At the ωB97X-D3(BJ) level, the gas-phase oxidative addition MoCl4 + N2H4 → Mo(NH2)2Cl4 shows an atomic charge of Mo in the first reactant from Hirshfeld population analysis of 0.61 e, a r_N–N (reacting bond, reactant 2) of 1.42 Å, a N-N Mayer bond order (reacting bond, second reactant) of 1.08 and a net atomic charge of the reacting N in reactant 2 by Hirshfeld partitioning of -0.23 e.
According to RPBE//r2SCAN+rVV10, the reaction HCl(g) → Cl(surface) + 1/2 H2(g) on initially bare Ru(0001), after adsorbing 1.3 Cl per nm² (0.76 nm² cell) (remark: r2SCAN+rVV10 missed its lab check) has a coverage-averaged reaction energy, 0 → this coverage of -1.13 eV.
According to PBEsol on r2SCAN geometries, slip by 1/2[1-10] on (111) in cubic ZnS [F-43m, No. 216] (shuffle set, free-hole concentration of 10×10²⁰ cm⁻³) (remark: not checked against measurements) has an unstable stacking energy, atoms relaxed only perpendicular to the fault plane of 910 mJ/m².
At the transition-state theory on CCSD(T)//PBE0-D3(BJ) with Lindemann falloff level, the gas-phase reaction Zn(C2H5)(acac) → ZnH(acac) + C2H4 (acac: acetylacetonate) (remark: the same calculation in ωB97M-V missed its lab check on main-group rates) shows a log10(k/s⁻¹) at 300 °C and 100 Pa N2 of -5.7.